| Crystal | Space group | Case | Method | Result |
|---|---|---|---|---|
| WRh2 | Pnma, no. 62 | (010)-oriented surface, film 6.5 angstroms in thickness | DFT (r2SCAN) | ⟨dNN⟩ 2.594 Å; film thickness t from the outermost nuclear positions 4.428 Å; shortest interatomic distance 2.567 Å |
| KBiSSe | R3m | (11-20) surface, 6.2 Å film | HSE12s | calculated bandgap 1.7 eV |
| Mn3Fe6CoNi5 | Cm, no. 8 | - | PET-OMat-S (machine-learned potential) | aggregate shear-wave velocity VS 3.263 km s⁻¹; θD from the mean sound velocity 481.9 K |
| Cu5Al2 | R-3m, no. 166 | (10-11)-oriented surface, film 11.5 angstroms in thickness | DFT (r2SCAN) | calculated bandgap 0.0 eV |